A Sb dopant on an In site (Sb$_{\mathrm{In}}$) in zinc-blende InP was studied in HSE06, where its emission width at 300 K (hole capture at charge +1) equals 0.32 eV. Within PBEsol (partly with r2SCAN force constants) + T-matrix and Boltzmann transport, a Ga dopant on a Mg site (Ga$_{\mathrm{Mg}}$) in B1 MgO (charge state +1, free-carrier scattering neglected, defect concentration 1 × 10²⁰ cm⁻³) (remark: the same calculation in r2SCAN missed its lab check on dopants that give free carriers; the defect's scattering is probably a little low) is found to have a lattice thermal conductivity at 300 K (with only the defect's force-constant change) of 50.9 W/(m K). O/h-BN (one atom on a free-standing monolayer with a single B vacancy) was studied in transition-state theory on rev-vdW-DF2 on r2SCAN+rVV10 geometries (remark: not checked against measurements; a lower path may be missing; only between two bound sites, not for getting free; leaving the opening costs more; rough, by a factor of ten or more; no tunnelling), where its log10 of the rate of crossing the barrier through the sheet in s⁻¹ (from where it lands, 25 °C) equals 4.2 and its log10 of the rate of crossing the barrier through the sheet in s⁻¹ (from where it lands, 400 °C) equals 9.0. An ordered monolayer of the sulfonic acid C4H10O3S (R-SO3H → RSO3* + ½ H2, R = butyl) on pristine (0001) facet of Co (Γ = 4.76 molecules nm⁻², 1/cell) was studied in BEEF-vdW on rev-vdW-DF2 geometries (remark: this kind of calculation missed its lab check; such changes were mostly too negative), where its change in work function on coating equals -0.59 eV. an adlayer of CHC on N/Ti-terminated TiN(100) (1.07 nm² cell) was studied in rev-vdW-DF2 (remark: at best metastable in rev-vdW-DF2; a forced packing, past saturation), where its work function (11.2 per nm²) equals 3.46 eV and its mean Bader charge per adsorbate (11.2 per nm²) equals -0.43 e. Within PBE0-D3(BJ)//ωB97X-D3(BJ), the gas-phase dissociative ionization e⁻ + Rh(hfac)(CO)2 → Rh(hfac)(CO) + CO⁺ + 2 e⁻ (hfac: hexafluoroacetylacetonato) (remark: not checked against measurements) is found to have a thermochemical threshold energy at 0 K of 16.30 eV. An In atom (bonded to 4 O; to 5 O without the defect; 2.62 Å from the defect) at an O vacancy (charge +2; the missing O was bonded to 1 In and 3 Zn; nearest metals Zn at 1.9 Å, In at 2.6 Å, Zn at 2.7 Å, Zn at 2.7 Å and Zn at 3.1 Å) in amorphous In-Zn oxide (In:Zn = 1:3) was studied in r2SCAN (remark: such values missed their lab check, which had only other elements; a learned potential made the glass), where its quadrupole coupling C_Q of ¹¹⁵In equals 250 MHz and its field-gradient asymmetry η equals 0.78. Within r2SCAN+rVV10, tetragonal (P42/nmc) ZrO2 (clamped to the polar phase's (101) plane at 0% biaxial strain, in its own lowest orientation) is found to have a density of 6.097 g/cm³ and an effective polar phonon frequency of 213 cm-1. Within HISS, a Si dangling bond (backed by two O and one Ge) near the interface of SiO2 on Ge(001) (1.1 Å into the amorphous SiO2 from interface 2, total charge +1, reaction: Si-H + H in a bond of the channel → bare Si + H2) (remark: one path at one site in one model; the bonds that change differ from those named; more than one step, with one saddle converged; the same calculation in HSE06 missed its lab check) is found to have a forward barrier of 2.19 eV and a reverse barrier of 2.50 eV. The reaction [C8H17O3P]H* + MoCl5 → [C8H17O3P]MoCl4* + HCl at a full inhibitor layer of octylphosphonic acid (bound by OctPO3H2 + NH2* → PC8H18O3* + NH3; 4.3 per nm²) on non-crystalline Si$_{3}$N$_{4}$ with 4.3 surface NH$_{2}$ and 4.3 surface NH per square nanometer (1.16 nm² supercell, gas pressure 10 Pa) was studied in transition-state theory on HSE06-D3(BJ)//r2SCAN+rVV10 (remark: not checked against measurements; a chelated product may be lower; from a constrained structure, not a true saddle; its edge-sharing tetrahedra may be unusually reactive; one patch of a glass that a learned potential made; the products lie above the transition state; the slab has a lower form; with estimated vibrations), where its log10 of the net rate per site in s⁻¹, ignoring competing reactions (250 °C) equals -17.6, its log10 of the net rate per site in s⁻¹, ignoring competing reactions (400 °C) equals -14.2 and its log10 of the net rate per site in s⁻¹, ignoring competing reactions (550 °C) equals -11.9. The reaction MoO2Cl* + H2 → (MoO2Cl·H2)* (with its H-H bond parted) on amorphous WO3 with 4.1 OH per nm² (a model of tungsten's native oxide), carrying the product of O-H* + MoO2Cl2 → O-MoO2Cl* + HCl (1.46 nm² supercell, gas pressure 10 Pa) was studied in transition-state theory on HSE06-D3(BJ)//r2SCAN+rVV10 (remark: not checked against measurements; a spin crossing wasn't calculated; one patch of a glass that a learned potential made; the path was followed in a higher electronic state; the precursor's own reaction is doubtful; with estimated vibrations), where its log10 of the rate constant of the reaction from the adsorbed state in s⁻¹ (250 °C) equals -6.8. A surface O atom (bonded to H and Al, and to W of the adsorbate; donating an H bond to O; 0.5 Å above the adsorbate-free surface's top heavy atom) beside intact adsorbed WF6 on hydroxylated α-Al2O3(0001), with 15.3 bridging OH per nm² (coverage 0.73 per nm²) was studied in r2SCAN on r2SCAN+rVV10 geometries (remark: a bond of the surface opens), where its Bader charge of O (ground state) equals -1.31 e and its Bader charge of O (with the core hole, counting its charge) equals -0.83 e. Mg-doped monoclinic HfO$_{2}$ (P21/c) with Mg on 3.12% of cation sites and charge-compensating vacancies on 1.56% of O sites (-1% biaxial strain relative to the polar phase's (001) plane, lowest-energy orientation for this phase, one Hf$_{31}$MgO$_{63}$ SQS cell) was studied in LDA (remark: not checked against measurements), where its computed band gap (counting any defect levels) equals 3.95 eV. An N atom (bonded to 2 C and Zr; accepting an H bond from O) of intact adsorbed ZrCp(NMe2)3 on amorphous InGaZnO$_{4}$ with 6.9 OH groups/nm² (adsorbed at a surface density of 0.86 × 10¹⁴ per cm²) was studied in HSE06 ΔSCF on r2SCAN+rVV10 geometries (remark: not checked against measurements; one small patch, and a learned potential made the glass; the surface is metastable, as it has a lower form; at best metastable, as a reacted form is lower), where its core-level N 1s binding-energy shift (relative to N bonded to 2 C and Zr in gaseous ZrCp(NMe2)3) equals 0.04 eV. Within harmonic transition-state theory on optB88-vdW//rev-vdW-DF2, *CH$_{3}$C(CH)OH → *CH$_{2}$C(CH)OH + *H over Pt(111) (remark: the same calculation in rev-vdW-DF2 missed its lab check on barriers) is found to have a log10 of the forward rate constant in s⁻¹ (200 °C) of 3.2, a log10 of the forward rate constant in s⁻¹ (300 °C) of 4.9, a log10 of the forward rate constant in s⁻¹ (400 °C) of 6.1 and a log10 of the backward rate constant in s⁻¹ (300 °C, per site at unit coverages) of 5.1. the O_N substitution in the TaN(001)/amorphous HfO$_{2}$/TaN(001) sandwich containing 4.8 extra O per nm² (depth in electrode 4.4 Å (from interface 1), coordination 6 Ta, sheet density 8.0×10¹³ cm⁻²) was studied in LAK (remark: one site in one model), where its Bader charge of the O atom equals -1.46 e. Slip by 1/2[1-10] on (111) in AlAs (F-43m) (in the shuffle set, under 3% compressive strain along the plane's normal, counting the work against that constant stress) was studied in PBEsol on r2SCAN geometries (remark: not checked against measurements), where its unstable stacking fault energy (relaxed only along the normal) equals 1005 mJ/m². H2 adsorbed on amorphous Ta$_{2}$O$_{5}$ with an OH density of 4.7 per nm², holding the product of O-H* + MoF$_{6}$ → O-MoF$_{5}$* + HF (in-plane cell area 1.27 nm²) was studied in optB88-vdW//r2SCAN+rVV10 (remark: not checked against measurements; one patch of a glass that a learned potential made; the precursor's own reaction is doubtful; the slab has a lower form), where its molecular adsorption energy (negative if bound) equals -0.10 eV. Within RPA@PBEsol//r2SCAN+rVV10, F(ads) on bare Ru(0001), atomic adsorption (adsorbate surface density 0.99 × 10¹⁸ m⁻²) (remark: not checked against measurements) is found to have an adsorption energy (negative if bound) of -3.43 eV. Within HSE06, a Ge DB backed by three Ge atoms near the Ge(001)/Al$_{2}$O$_{3}$ interface (at a depth of 0.3 Å in Ge, measured from interface 1 between its upper (001) face and Al$_{2}$O$_{3}$) (remark: one site in one model) is found to have a net spin moment (charge state +1) of 0.00 μB, a length of the Ge atom's shortest bond, to O (charge state +1) of 1.844 Å and an intrinsic atomic orbital (IAO) charge of the Ge atom (charge state +1) of 0.55 e. CH$_{2}$CO* → CH$_{2}$* + CO* on Rh(211) was studied in optB88-vdW//rev-vdW-DF2 (remark: the same calculation in rev-vdW-DF2 missed its lab check), where its activation barrier from the adsorbed reactant equals 0.29 eV and its energy of the transition state relative to the gas-phase reactant equals -1.70 eV. Within transition-state theory on HSE06-D3(BJ)//r2SCAN+rVV10, H2O adsorbed on a full inhibitor layer of trimethoxy(propyl)silane (bound by Si(nPr)(OMe)3 + H* → SiC5H13O2* + CH4O; 2.0 per nm²) on amorphous TiO2 with 4.1 OH per nm² (1.46 nm² cell) (remark: r2SCAN+rVV10 missed its lab check on layers' densities and losses; one patch of a glass that a learned potential made; the reference surface relaxed to a lower form) is found to have a Arrhenius activation energy of molecular desorption (250 °C) of 0.68 eV, a log10 of the rate constant of molecular desorption in s⁻¹ (150 °C) of 8.1, a log10 of the rate constant of molecular desorption in s⁻¹ (250 °C) of 9.6, a log10 of the rate constant of molecular desorption in s⁻¹ (350 °C) of 10.7 and a log10 of the rate constant of molecular desorption in s⁻¹ (450 °C) of 11.4. Nb_Zr point defect in suspended monolayer 1T-ZrSe$_{2}$ was studied in r2SCAN+rVV10 (remark: depends on the cell's size; such values missed their lab check), where its transition level above valence band (-1/-2) equals 1.10 eV, its transition level below conduction band (-1/-2) equals -0.26 eV and its transition level relative to the vacuum level (-1/-2) equals -4.89 eV. The reaction Si-N + NH3 → Si-NH2 + H-N of one molecule with one Si-N bond in amorphous Si$_{2}$N$_{2}$O network (bond selected as typical, Si–N distance 1.75 Å, first shell of 4 N for the attacked Si and 3 Si for the leaving N, Si–N–Si angles involving the bond 90°, 151°) was studied in r2SCAN+rVV10 (remark: a learned potential made the glass), where its zero-point correction to the reaction energy (from the free gas and the empty glass) equals 0.18 eV. Within rev-vdW-DF2, loss of one Br atom from adsorbed SiH$_{3}$Br to the surface, forming SiH$_{3}$* and Br*, on Si-terminated TaSi$_{2}$(10$\bar{1}$2) (remark: this method missed its lab check; it probably has a faster way to split) is found to have an activation barrier from the adsorbed reactant of 0.29 eV and an energy of the transition state relative to the gas-phase reactant of -0.07 eV. Within ωB97X-D3(BJ), gaseous Mg(iPr-amd)⁻ (singlet, anion of: (N,N'-diisopropylacetamidinato)magnesium) is found to have a Hirshfeld charge on the Mg atom of -0.38 e and a Hirshfeld charge on the N,N'-diisopropylacetamidinato ligand of -0.62 e. An O atom (bonded to 3 In; 3.72 Å from the defect) at an O vacancy holding two H (charge 0; as two H on metals; the missing O was bonded to 2 In and 1 Zn; nearest metals In at 2.0 Å, Zn at 2.3 Å, In at 2.4 Å, Ga at 2.8 Å and Ga at 3.4 Å) in amorphous In-Ga-Zn oxide (In:Ga:Zn = 3:2:1) was studied in HSE06 on r2SCAN geometries (remark: such values missed their lab check; a learned potential made the glass), where its quadrupole coupling C_Q of ¹⁷O equals 5.35 MHz. Within r2SCAN+rVV10, the reaction Ca* + F* + Sn(acac)2(g) → Ca(acac)* + SnF(acac)(g) at a top Ca atom (originally bonded to 7 F) on CaF$_{2}$ surface with (111) orientation (1.52 nm² slab cell) (remark: not checked against measurements) is found to have a reaction energy of the ligand's uptake of 0.27 eV. Within PBE0-D3(BJ)//ωB97X-D3(BJ), gaseous BMe3(PH3) (name: trimethyl(phosphine)boron) (remark: not checked against measurements; the ion is at best metastable; a dipole-bound anion wouldn't show in this basis) is found to have an adiabatic electron affinity (the anion is in loosely held pieces) of 0.00 eV. Within r2SCAN+rVV10, antipolar orthorhombic (Pbca) HfO$_{2}$ doped with 3.12 cat.% Ca, charge-compensated by oxygen vacancies on 1.56% of the O sites (+1% biaxial strain relative to the polar phase's (001) plane, lowest-energy orientation for this phase, one Hf$_{31}$CaO$_{63}$ SQS cell) is found to have an effective coordination number of Ca of 6.0, a mean bond length of Ca of 2.308 Å, an effective coordination number of Hf of 6.7, a mean bond length of Hf of 2.134 Å, an effective coordination number of O of 3.4 and a mean bond length of O of 2.135 Å. Sc-doped polar orthorhombic (Pca2_1) HfO$_{2}$ with Sc on 6.25% of cation sites, compensating vacancies on 1.56% and uncompensated vacancies on 1.56% of the O sites (σ = 0, Hf$_{30}$Sc$_{2}$O$_{62}$ SQS (one configuration), homogeneous P reversal through P4_2/nmc) was studied in HSE06 on r2SCAN+rVV10 geometries, where its computed band gap (at the transition state) equals 2.49 eV. SiH3OC(CH3)(CHC(CH3)(O)) adsorbed on Ru/Si-terminated CsCl-type RuSi(110) was studied in rev-vdW-DF2 (remark: a lower, chelated state may have been missed), where its longest C-C bond length within the adsorbate equals 1.52 Å, its longest C-O bond length within the adsorbate equals 1.44 Å, its O-Si bond length within the adsorbate equals 1.72 Å and its longest Si-H bond length within the adsorbate equals 1.85 Å.